Simulation summary

Sr4PdPb [Pmn21] | vdW-DF-cx | calculated band gap: 0.00 eV
CrSi2 [P6422], (0001) surface, 6.3 Å film | PBEsol | surface energy: 2.18 J/m2
FeB (001) [Pnma, orthorhombic], 5.9 Å thick | PBE (remark: doubtful: it includes the strain energy of another functional's geometry) | surface energy: 2.72 J/m2
CuAlSiSe4 [C2], Mg substituting for Cu, 1 in 6 | PBE | lattice constant a: 7.816 Å | lattice constant b: 10.72 Å | lattice constant c: 8.169 Å | mean distance from the doped site to its 4 nearest neighbours: 2.572 Å | change in volume per atom: 1.756 %